| Compound | Symmetry | Theory | Result | observed |
|---|---|---|---|---|
| CaSc2O4 | Pnma | HSE06 | computed smallest direct band-gap energy Eg,dir 5.25 eV; crystallographic density Dx 3.92 g cm⁻³; E_compound − E_competing phases -7 meV atom⁻¹ | density = 3.89 g/cm³ |
| orthorhombic Rh₂Se₄Sr | Pmmn, #59 | r²SCAN | computed smallest direct band-gap energy Eg,dir 1.03 eV | - |
| Ag2CuPS4 | I-4 | HSE06 | computed smallest direct band-gap energy Eg,dir 2.48 eV | - |
| monoclinic CuO | C2/c | HSE06 | computed smallest direct band-gap energy Eg,dir 2.81 eV; crystallographic density Dx 6.09 g cm⁻³; E_compound − E_competing phases -164 meV atom⁻¹ | density = 6.4 g/cm³ (monoclinic, 298 K) |
| zinc-blende MgSe | F-43m | HSE06 | computed smallest direct band-gap energy Eg,dir 3.62 eV; computed band gap with SOC 3.49 eV | band gap = 4.05 eV (zinc blende, 300 K), band gap = 4.0 eV (zincblende) |
| Sr4RuO6 | R-3c | HSE06 | computed smallest direct band-gap energy Eg,dir 1.94 eV | - |
| triclinic Bi₂FeTe₅Zn | P1̄, #2 | r²SCAN+rVV10 | computed smallest direct band-gap energy Eg,dir 0.30 eV | - |
| orthorhombic Mn₂SiTe₄ | Pccm, #49 | HSE06 | computed smallest direct band-gap energy Eg,dir 1.73 eV; computed band gap with SOC 1.40 eV | - |